Simulation summary

| compound | space group | case | method | remark | E_form [eV/atom] |
|---|---|---|---|---|---|
| AgLiCdSiSe₄ | I-4 | - | optB86b-vdW | - | -0.55 |
| zirconium disulfide | R-3m | 2D sheet, layer count 1 | r2SCAN+D3(BJ)-ATM | - | -1.81 |
| Y₂Pd₅Ge₂ | P4/mmm | - | HSE06 | doubtful: it includes the strain energy of another functional's geometry | -1.03 |
| MgAg₂GeO₄ | I-4 | - | rSCAN | doubtful: it includes the strain energy of another functional's geometry | -1.52 |